First-principles data

HSE06 gives Ca₄S₃Se (P4/mmm) (under 1.5 GPa pressure) a calculated band-gap energy of 3.2 eV.

r²SCAN gives SrCN₂ (strontium cyanamide) (C2/m) a θD from the mean sound velocity of 266.5 K.